{"formula": "Ga2Te5", "sg": "I4/m", "xc": "r²SCAN", "phonon-induced slope of Eg(T) at 300 K without thermal expansion [meV/K]": -0.49, "explicit (electron-phonon) part of the zero-point shift of Eg [meV]": -49, "vibrational correction to the static bandgap at 300 K without lattice expansion [meV]": -166}
{"formula": "BaCa2MgSi2O8", "sg": "P-3", "xc": "r²SCAN", "temperature derivative of the energy gap at 300 K [meV/K]": -1.50, "zero-point renormalization of the band gap [meV]": -764, "total bandgap shift (zero-point + thermal) at 300 K [meV]": -1029, "ΔEg (0 K → 300 K) [meV]": -265, "orientationally averaged clamped-ion permittivity": 3.10}
{"formula": "double perovskite Ba2InTaO6", "xc": "r²SCAN", "thermal-expansion term (dE_g/dT)_TE at 300 K [meV/K]": -0.09, "zero-point lattice expansion (ZPLE) contribution to the band gap ZPR [meV]": -20, "band gap shift at 300 K due to zero-point and thermal lattice expansion [meV]": -38}
{"formula": "CaAl4O7", "sg": "C2/c", "xc": "r²SCAN", "temperature derivative of the energy gap at 300 K [meV/K]": -1.14, "zero-point renormalization of the band gap [meV]": -773, "total bandgap shift (zero-point + thermal) at 300 K [meV]": -962, "ΔEg (0 K → 300 K) [meV]": -189, "orientationally averaged clamped-ion permittivity": 2.70}
{"formula": "Mg2CdS3", "sg": "Fdd2", "xc": "r²SCAN", "thermal-expansion term (dE_g/dT)_TE at 300 K [meV/K]": -0.06, "zero-point lattice expansion (ZPLE) contribution to the band gap ZPR [meV]": -23, "band gap shift at 300 K due to zero-point and thermal lattice expansion [meV]": -29}
{"formula": "MgCdTeSe", "sg": "R3m", "xc": "r²SCAN", "thermal-expansion term (dE_g/dT)_TE at 300 K [meV/K]": -0.03, "zero-point lattice expansion (ZPLE) contribution to the band gap ZPR [meV]": -9, "band gap shift at 300 K due to zero-point and thermal lattice expansion [meV]": -12}
{"formula": "antiperovskite Ca3BiN", "xc": "r²SCAN", "thermal-expansion term (dE_g/dT)_TE at 300 K [meV/K]": 0.06, "zero-point lattice expansion (ZPLE) contribution to the band gap ZPR [meV]": 9, "band gap shift at 300 K due to zero-point and thermal lattice expansion [meV]": 21}
{"formula": "Ba3TeSe2", "sg": "Immm", "xc": "r²SCAN", "thermal-expansion term (dE_g/dT)_TE at 300 K [meV/K]": 0.08, "zero-point lattice expansion (ZPLE) contribution to the band gap ZPR [meV]": 6, "band gap shift at 300 K due to zero-point and thermal lattice expansion [meV]": 26}